First-principles data

gaseous CCl2Br2 (name: dibromodichloromethane) was studied in ωB97M-V//ωB97X-D3(BJ), where its Br 4p share of the extra electron's orbital in the relaxed anion equals 56 %, its C 2p share of the extra electron's orbital in the relaxed anion equals 20 %, its C 2s share of the extra electron's orbital in the relaxed anion equals 10 % and its Cl 3p share of the extra electron's orbital in the relaxed anion equals 9 %.